Simulation summary

compound & space group & case & theory & remark & result & experiment \\
\hline
Al$_{3}$Sc$_{2}$La & P4/mmm & - & mBEEF & - & computed VBM–CBM gap 0.0 eV & - \\
antifluorite Rb2O & Fm-3m & (110) surface, 19.0 Å film & HISS & - & computed direct gap E$_{g}$,dir 2.242 eV & - \\
Y$_{2}$C & P-3m1 & (11-20) facet, 8.9 Å thick film & PBEsol & - & computed VBM–CBM gap 0.0 eV & bulk Y2C (R-3m): band gap 0 eV (metallic, no gap) \\
Zr$_{3}$S & P1 & neutral native S interstitial, periodic cell with 32 atoms & r2SCAN & - & average DOS within approximately ±0.4 eV of the Fermi level 0.713 states/eV per atom & - \\
MgRuGa2 & P21/c & (010) surface, 7.4 Å film & LDA & - & vacuum work function 4.4 eV & - \\
Cu$_{4}$Ni$_{5}$ & I4/mmm & - & PBEsol & - & C13 172.3 GPa; C33 248.5 GPa; C44 122.9 GPa; Poisson's ratio (Voigt–Reuss–Hill average) 0.324; aggregate compressional wave velocity V$_{P}$ 5.717 km/s; speed of sound (shear waves, polycrystal) 2.917 km/s & - \\
Zn$_{5}$Au$_{6}$Mg & C2/m & neutral Zn vacancy (site 1 of 3), periodic cell with 24 atoms & BEEF-vdW & doubtful & average DOS within approximately ±0.4 eV of the Fermi level 0.249 states/eV per atom & - \\
WNb$_{2}$ & I4/mmm & (001) facet, 4.9 Å thick film & SG4 & - & surface formation energy 2.8 J m⁻² & - \\
AlGaSeS & P3m1 & two-dimensional crystal, 4-layer slab & HSE06+D3 & doubtful & conduction band minimum below the vacuum level 3.2 eV & - \\
Al$_{5}$CuCo$_{2}$Ru$_{2}$ & P4/mmm & - & PBEsol & - & C44 122.0 GPa; Poisson's ratio (Voigt–Reuss–Hill average) 0.256; aggregate compressional wave velocity V$_{P}$ 6.881 km/s; speed of sound (shear waves, polycrystal) 3.939 km/s; θ$_{D}$^el 562.6 K & - \\
Fe3Co2Pt4Ni & Pmm2 & (110) surface, 6.4 Å film & PBEsol & - & average DOS within approximately ±0.2 eV of the Fermi level 1.024 states/eV per atom; degree of spin polarisation around E$_{F}$ -57.94 %; max. atomic spin moment m$_{s}$ 3.054 μB & - \\
Pt$_{4}$RuLa$_{7}$ & Cm & - & HSEsol & - & average DOS within approximately ±0.4 eV of the Fermi level 0.596 states/eV per atom & - \\
Zn$_{4}$RhY & F-43m & Sc on the Y site, 1 out of 4 & HSE06 & - & computed largest energy gap near the Fermi level 0.317 eV; computed E$_{LUMO}$ − E$_{HOMO}$ 0.317 eV & - \\
NiCo$_{2}$Ta & I-4m2 & (100) facet, 9.0 Å thick film & HSE06 & doubtful: the cells may be in different spin or electronic states, so their differences needn't come from the stated change & vacuum work function 4.2 eV & - \\
Ra2AuO3 & Immm & - & PBEsol & - & average DOS within approximately ±0.2 eV of the Fermi level 0.074 states/eV per atom & - \\
CsGdMnSe3 & Cmcm & - & r2SCAN & not the ground state & max. atomic spin moment m$_{s}$ 6.811 μB & - \\